Computed values

* O vacancy near the interface of amorphous HfO<sub>2</sub> on single-layer WS<sub>2</sub>, interface 1, depth 2.1 Å into a-HfO<sub>2</sub>, 3 hafnium neighbors: r2SCAN+rVV10 (remark: one site in one model; shallow levels aren't counted; a lower structure may be missing) thermodynamically stable charge state over the entire 1L-WS<sub>2</sub> band gap 2 e